Computed values

Q: What does r2SCAN meta-GGA give for B on Si's site next to O on C's site in 4H-SiC [P63mc] (4H polytype, charge +1, Cs symmetry)?
A: The ⟨d(B–C)⟩ over 3 C neighbors of the defect B is 1.636 Å, the ⟨d(O–Si)⟩ over 3 Si neighbors of the defect O is 1.850 Å and the net spin magnetic moment is 0 μB.